Computed values

1. FeHfSb (Pnma): r2SCAN magnetization M 0.00 Bohr magnetons per atom